crystal; space group; system; theory; result
β-GaSe; P63/mmc; -1% uniaxial strain along [11-20]; r2SCAN+D3(BJ); "strain energy E_s 0.810 meV per atom; uniaxial stress (+ tensile, − compressive) -0.993 GPa"
La2YIn3S6; #12; -; SevenNet-0 (machine-learned potential); bulk modulus K 43 GPa
Mn4PdPtNi4; #83; -; DFT (LDA); magnetic moment 1.60 μ_B/atom
La4ScGa3O12; P-1; on the lattice of La4AlGa3O12; DFT-HSE06; Debye temperature from elastic constants 543.3 K
Y4SnTe4; C2/m; -; OFR2; calculated bandgap energy 0.00 eV
W2MoS6; #187; -; rVV10; calculated bandgap energy 0.88 eV
Li2ZnBr2I2; #1; [010] axis strained uniaxially by +1%; DFT-HSE06; volume per atom 32.0 Å^3/atom
Sr5Cd; #123; -; DFT-PBEsol; bulk modulus K 15 GPa